InGaZnO4 in the amorphous phase, O atom (bonded to 2 In and 1 Ga; 3.69 Å from the defect) at interstitial H (charge +1; as a hydroxyl; nearest metals Ga at 2.3 Å, Ga at 2.4 Å, Zn at 2.6 Å, Zn at 2.6 Å and Ga at 2.9 Å) by LAK on r2SCAN geometries (remark: such values missed their lab check; a learned potential made the glass) → quadrupole coupling C_Q of ¹⁷O 4.80 MHz